First-principles data

With ωB97X-D3(BJ), we obtain for the vapor-phase oxidative addition (OA) step Ru(CO)₃ + SiHCl₃ → RuH(SiCl₃)(CO)₃ an entropy change of the reaction at 298 K and 1 bar of -178.3 J/(mol K) and a zero-point energy difference (products minus reactants) of 2.2 kJ mol⁻¹. Calculations on a Ga atom (bonded to 4 O; 2.90 Å from the defect) at an O vacancy (charge +2; the missing O was bonded to 2 In and 1 Zn; nearest metals In at 2.3 Å, In at 2.5 Å, Zn at 2.8 Å, Ga at 2.9 Å and Ga at 3.0 Å) in In-Ga-Zn oxide (amorphous, 2:1:3 metal atomic ratio) with r2SCAN (remark: not checked against measurements; a learned potential made the glass; without the cell's charged background, about 0.2 eV higher per unit of positive charge; with the core hole its sign may differ) yield a Ga 1s BE shift (initial state only) vs. mean Ga BE of the defect-free film of 0.07 eV and an initial-state chemical shift of the Ga 1s XPS binding energy from the same atom's defect-free value of -0.22 eV. Calculations on the reaction La(HCOO)3* → La vacancy + La(HCOO)3(g) at a top La atom (originally bonded to 8 Cl) on LaCl₃(101̄0) surface (A = 1.96 nm² per surface cell) with rev-vdW-DF2//r2SCAN+rVV10 (remark: not checked against measurements) yield an energy required for desorption of the etch product of 4.49 eV. With r2SCAN+rVV10, we obtain for the reaction H2O(g) → OH* + H* (dissociative adsorption) at the two atoms of one dimer (bare C and bare C) on otherwise H-passivated diamond(001)-2×1 (lateral cell area of 1.01 nm²) a ZPE shift of the forward reaction barrier, from the adsorbed state of -0.05 eV, a difference in zero-point energy between the transition state and the separated reactants of 0.00 eV, a ΔE_ZPE of adsorption, prior to reaction of 0.05 eV and a ΔZPE of reaction (separated reactants → product) of 0.16 eV. Calculations on interstitial Mo (Moᵢ) in gallium(III) arsenide (minimum-energy configuration at every charge state) with r2SCAN yield an Ω_rel for q = +1 with E_F at the valence-band maximum of 10.1 Å³, a defect relaxation volume in charge state +1 at E_F = E_CBM of 27.9 Å³, a strain derivative of the defect formation energy, dE_f/dε, for biaxial tension in the (001) plane, q = +1, E_F at the VBM of -53 meV/%, a lowest slope of formation energy vs. tensile strain among defect orientations, uniaxial stress along [110], charge +1, Fermi level at the valence band maximum of -32 meV/% and a formation energy change per unit tensile strain under [110] uniaxial stress, highest value over orientations, q = +1, E_F at the valence band maximum of -19 meV/%. With rev-vdW-DF2, we obtain for Al adatom (on Se face) on free-standing Janus 2H-MoSSe monolayer (remark: depends on the cell's size; not checked against measurements) a binding energy of the free neutral atom to the sheet (positive if bound) of 1.26 eV. With r2SCAN with semicore states, we obtain for a Ga atom (bonded to 5 O at 1.82 to 2.21 Å) in Ga₂O₃ in the amorphous state (quenched structure 7, no defects) (remark: such values missed their lab check; a learned potential made the glass; the sign means little, as η is near 1) a ⁷¹Ga QCC (C_Q) of 17.0 MHz. With r2SCAN+rVV10, we obtain for 2 Fe atoms clustered on an α-cristobalite SiO₂(101) surface having 4.9 single surface hydroxyls (one OH per Si) per nm² (lowest-energy 2D structure, lying flat) (remark: may include a change of the surface itself) a d_min(Fe-Fe) in the cluster of 2.09 angstrom, a minimum distance to surface O atoms of 2.11 angstrom, a net Bader charge of the cluster of 0.20 e, a m_s of the cluster (Hirshfeld, net) of 6.1 μB and a cluster adhesion energy referenced to the unrelaxed gas-phase cluster in its supported shape (positive means bound) of 0.92 eV. With r2SCAN, we obtain for a complex of C at the O position and La at the Hf position (C_O–La_Hf) in polar orthorhombic hafnium dioxide (space group No. 29) (minimum-energy configuration at every charge state) (remark: not checked against measurements) an Ω_rel for q = -1 with E_F at the valence-band maximum of 17.1 Å³, a defect relaxation volume in charge state -1 at E_F = E_CBM of 15.3 Å³, a strain derivative of the defect formation energy, dE_f/dε, for biaxial tension in the (001) plane, q = -1, E_F at the VBM of -221 meV/% and a formation energy strain slope, uniaxial tension ∥ [100], q = -1, E_F − E_VBM = 0 of -99 meV/%. With TASK on r2SCAN geometries, we obtain for Zn₂SnO₄ (P₄₁₂₂) with 12.5% Zr substitution for Zn (3.1×10²¹ cm⁻³) (charge-neutral periodic doping, site bonded to 4 oxygen atoms, cell fixed to the undoped r2SCAN lattice, dopant site symmetry 1, no spin-orbit interaction) (remark: not checked against measurements; the host is distorted throughout the cell; another form is close in energy, and other methods may prefer it; the conduction band edge is ill-defined) a doping-induced energy shift of the bottom level of the split CB edge manifold of -1.661 eV, an unfolding weight of the lowest-energy CBM sublevel of 32 %, a shift with doping of the next-to-lowest level of the split conduction band minimum (CBM) of 0.918 eV and a spectral weight (split conduction band edge, 2nd-lowest level) of 45 %. Calculations on Ti-doped polar orthorhombic Hf₀.₂₅Zr₀.₇₅O₂ (Pca2₁) with Ti on 3.12% of cation sites (zero pressure, single Zr₂₄Hf₇TiO₆₄ SQS realization, uniform (no nucleation or domain walls) switching through the tetragonal phase) with LDA (remark: the same calculation in r2SCAN+rVV10 missed its lab check; real films switch at far lower fields) yield an E_c (intrinsic, max. path slope, forward) of 12.3 MV/cm and an E_c,int from the path's maximum slope, backward direction of 11.9 MV/cm. With HSE06, we obtain for interstitial H near the interface of SiO2 on relaxed Si0.25Ge0.75(001) (8.6 Å into Si₀.₂₅Ge₀.₇₅ from interface 1, bonded to 1 Ge + 1 Si at charge +1 and to 1 Si at charge -1) (remark: one site in one model; this method missed its lab check; includes rebonding) a configuration-coordinate difference ΔQ between the +1 and -1 charge states of 7.0 amu^½ Å. With r2SCAN, we obtain for Ar solute atom at the Σ9 (221) symmetric tilt grain boundary about the [11̄0] axis in body-centred cubic Mo (A = 0.89 nm² per solute) (remark: this method missed its lab check) a solute segregation energy to the lowest-energy site from a substitutional site in bulk Mo (negative if bound) of -2.85 eV. Calculations on Fe at the Mg position (Fe_Mg) in magnesia (charge 0, spin 2, about C2h symmetry, nucleus: O with 5 Mg at 2.10 to 2.12 Å and 1 Fe at 2.12 Å, 2.12 Å from the atom with the most spin, mean of 2 alike) with HSE06 yield a smallest-magnitude principal value of the ¹⁷O hyperfine tensor of -7.76 MHz, a ¹⁷O HFC principal value A_ii (second largest in magnitude) of -8.31 MHz, a ¹⁷O A-tensor eigenvalue of largest magnitude of -13.1 MHz and a core-polarisation term of the isotropic ¹⁷O HFCC of 1.67 MHz. Calculations on vanadium mononitride (space group No. 225) (sheared along [110] on (001), cell otherwise free to relax) with r2SCAN (remark: in r2SCAN the structure is unstable, or nearly so, even before it's strained; run without spin, though a magnetic state lies lower at the highest stress) yield a τ_true at shear strain γ = 40.2% of 33.8 GPa and a τ_true at shear strain γ = 42% of 22.1 GPa. With HSE06 ΔSCF on r2SCAN geometries, we obtain for a complex of P at the Si position and the Hf vacancy (P_Si–V_Hf) in hafnon (hafnium orthosilicate) (charge -3, atom: O with 1 P at 1.50 Å and 1 Hf at 2.09 Å, 1.5 Å from the defect) (remark: such values missed their lab check) an O 1s binding energy shift with respect to the pristine bulk of -0.60 eV. Calculations on the surface step SiCl₃OC(CH₃)(CHC(CH₃)(O))* → acac* + SiCl₃* on the Co/Si-terminated CoSi₂(110) surface (acac: acetylacetonate) with harmonic transition-state theory on r2SCAN+rVV10//rev-vdW-DF2 (remark: the same calculation in rev-vdW-DF2 missed its lab check on barriers; only an estimate, as no saddle converged) yield a log10 of the reverse rate constant in s⁻¹ at 300 °C, per site at unit coverages of 2.6 and a base-10 logarithm of the reactive sticking coefficient at 300 °C of 0.0. Calculations on the etch step (*Si)(*SiH)2SiF + HF(g) + H2O(g) → (*Si)(*SiH)SiF2 + *SiH2 + H2O(g) (HF breaking the Si-Si chain bond, with H2O as the proton's relay) on Si(110) with a single hydrogen atom chemisorbed on each first-layer silicon atom (1.25 nm² slab model) with r2SCAN+rVV10 yield a lower bound on the magnitude of the TS imaginary frequency of 969 cm⁻¹. Calculations on a near-interface carbon interstitial in SiO₂/4H-SiC(112̄0) (defect bonded to 2 O and 1 Si at q = +2 and to 2 O and 1 Si at q = -2, located in amorphous SiO₂ 2.5 Å from interface 2) with TASK (remark: one site in one model; includes a wider rearrangement of the stack; its rebonding leaves an atom further out short of a bond; the defect moves or rebonds away from this site; the same calculation in HSE06 missed its lab check) yield an effective correlation energy U_eff at charge state 0 of 1.96 eV. Calculations on a Zn atom (neighbours O at 1.92, 1.95, 1.99 and 2.12 Å; nearest metal Ga at 2.87 Å; 2.28 Å from the defect) at an O vacancy with one H 2.2 Å away (charge 0; as H on metal; the missing O was bonded to 4 Zn; the metals nearest to the vacant site are Zn at 1.5 Å, Zn at 2.3 Å, Zn at 2.9 Å, Zn at 3.1 Å and Zn at 3.2 Å) in In-Ga-Zn oxide (amorphous, 1:1:4 metal atomic ratio) with LAK on r2SCAN geometries (remark: a learned potential made the glass; it may ionize in a larger cell; this form is never the stable one in HSE06) yield a spin-up minus spin-down s-electron count in the atomic PAW sphere of 0.002 electrons, a p-projected spin density integrated over the atomic PAW sphere of 0.003 electrons and a d-projected spin population within the atomic PAW sphere of 0.008 electrons. Calculations on a complex of the O vacancy and interstitial H (V_O–Hᵢ) in ordered Hf₀.₅Zr₀.₅O₂ (space group No. 7) (on the O sublattice with 1 Hf and 2 Zr neighbours, average bond length 2.11 Å, total magnetization 1 μB for q = -2 and 0 μB for q = -3) with HSE06 (remark: the host also self-traps holes; such values missed their lab check) yield a FWHM at 0 K of the luminescence from hole capture by a centre of charge -3 of 0.45 eV. Calculations on an Al atom (bonded to 3 Cl, and to Ge of the surface) of intact adsorbed AlCl3 on bare Ge(100) slab with p(2×2) dimer buckling (coverage = 0.78/nm2) with r2SCAN on r2SCAN+rVV10 geometries yield a Bader atomic charge q(Al) in the electronic ground state of 2.26 e, a final-state Bader charge of Al, including the core-hole charge of 1.88 e and a gain in QTAIM electron population of the adsorbate due to the core hole (exaggerates the charge transfer) of 0.90. With HSE06 on r2SCAN geometries, we obtain for an O atom (bonded to 1 In and 3 Zn; 3.89 Å from the defect) at interstitial H (charge +1; as a hydroxyl; nearest metals Zn at 2.5 Å, Zn at 2.5 Å, Zn at 2.5 Å, Zn at 2.6 Å and Zn at 2.8 Å) in In-Ga-Zn oxide (amorphous, 5:1:6 metal atomic ratio) (remark: such values missed their lab check; a learned potential made the glass; includes a lasting rearrangement of the glass) a ¹⁷O quadrupolar coupling constant C_Q of -2.56 MHz. Calculations on an O atom (neighbours Zn at 1.91 Å (which has 4 O), Zn at 1.91 Å (4 O), In at 2.05 Å (6 O)) in In-Zn-O in the amorphous phase (In:Zn at. ratio 1:3) (sample 6, generated by quenching, no defect introduced, smeared by 1 eV, energy axis anchored to the peak position measured for ZnO) with r2SCAN with a full core hole (remark: not checked against measurements; a learned potential made the glass) yield an O K-edge absorption cross section at the 1st of 2 peaks of 0.64 Mb and a cross section at the 2nd of 2 maxima in the O K-edge NEXAFS of 0.87 Mb. With r2SCAN+SOC + a Boltzmann size-effect model, we obtain for α-tungsten monoboride (single-crystalline, specularity parameter p = 0, average over crystal orientations) (remark: not checked against measurements; its bulk resistivity comes from a calculation that missed its lab check) a 295 K resistivity of a square nanowire, 5 nm × 5 nm cross-section of 39.1 uOhm cm, a 295 K resistivity of a square nanowire, 10 nm × 10 nm cross-section of 27.6 uOhm cm, a 295 K resistivity of a square nanowire, 20 nm × 20 nm cross-section of 21.8 uOhm cm and a 295 K resistivity of a square nanowire, 50 nm × 50 nm cross-section of 18.5 uOhm cm. With DD-PBE0 on HSE06 geometries, we obtain for Al on La's site next to N on O's site in hexagonal La2O3 (space group P-3m1) (charge 0, spin 1/2, on the O site with 6 La at a mean 2.73 Å, about Cs symmetry, nucleus: La with 6 O at 2.39 to 2.74 Å and 1 N at 2.43 Å, 2.43 Å from the atom with the most spin) (remark: this charge is never the stable one; the isotropic part lacks core polarization) an A_iso(¹³⁹La) of 260 MHz and an axial component T of the ¹³⁹La A-tensor (A∥ = a_iso + 2T) of 61.8 MHz. Calculations on CoCp(CO)2 adsorbed on bare wurtzite ZnO(10-10) (non-dissociative adsorption, θ = 0.75 nm⁻²) with r2SCAN+rVV10 (remark: not checked against measurements) yield an E_ads (negative for stable adsorption) of -2.04 eV. Calculations on the dissociation of adsorbed CH₃OH into adsorbed CH₃O and H on CH₂CHCH₂-precovered Rh(211) (2.8 CH₂CHCH₂ per nm²) (lateral cell area: 1.07 nm²) with optB88-vdW//rev-vdW-DF2 (remark: not checked against measurements) yield an energy of reaction with all species adsorbed separately of -0.23 eV. With r2SCAN ΔSCF on HSE06 geometries, we obtain for an Al atom (bonded to 3 O at 1.76 to 1.78 Å and 1 N at 1.89 Å; bonded to the added N; 5.2 Å into the amorphous Al2O3 from the interface) at an O vacancy with added N (charge +1; 5.3 Å into the amorphous Al2O3 from the interface) in a stack of amorphous Al2O3 on amorphous InGaZn4O7 (remark: atoms' shifts narrowly missed their lab check; one small model of the interface; the frozen core made Al's shifts 12% off in test molecules) an Al 2p core-level shift with respect to the mean binding energy in the interior of a-Al₂O₃ without the defect of 0.30 eV. Calculations on the band of the Si-N stretch of NH2 bonded to Si (mixed with the motion of the slab's own bonds; 2 modes per cell) at the reacting site after the step N-H* + RuCp2 → N-Ru(C5H5)* + CpH on β-Si₃N₄(0001) with surface densities of 6.0 nm⁻² for NH₂ and 6.0 nm⁻² for NH (A_cell = 1.5 nm²) with r2SCAN+rVV10 (remark: the product may have lower forms) yield a ⟨d⟩ of the stretching bonds of 1.715 angstrom, a longitudinal interatomic force constant (Cartesian IFC) of the bond of 21.4 eV/Å² and a participation of the named motion in the band of 68 %. Calculations on one Ar atom in amorphous Hf2Si2O5N2 with transition-state theory on rev-vdW-DF2 on r2SCAN+rVV10 geometries (remark: not checked against measurements; a learned potential made the glass; uncertain by an order of magnitude or more; a real film may be far more permeable; in some cells what the saddle joins is unconfirmed, or the top is approximate, as no saddle converged) yield a common logarithm of the infinite-dilution permeability in mol m⁻¹ s⁻¹ Pa⁻¹ at T = 25 °C (median of 5 supercells) of -71.8, a common logarithm of the infinite-dilution permeability in mol m⁻¹ s⁻¹ Pa⁻¹ at T = 200 °C (median of 5 supercells) of -50.6, a common logarithm of the infinite-dilution permeability in mol m⁻¹ s⁻¹ Pa⁻¹ at T = 400 °C (median of 5 supercells) of -39.9 and a common logarithm of the infinite-dilution permeability in mol m⁻¹ s⁻¹ Pa⁻¹ at T = 900 °C (median of 5 supercells) of -29.0. Calculations on the reaction Ru(Me-amd)2(CO)2(g) → Ru(s) + 2 C2H4(g) + 4 HCN(g) + 2 CO(g) + 3 H2(g) (Me-amd: N,N'-dimethylacetamidinate) with RPBE//rev-vdW-DF2 (remark: this method missed its lab check, putting depositions too far uphill) yield a thermodynamic driving force as ΔG of reaction at 200 °C, each gas at 1 bar of -0.28 eV.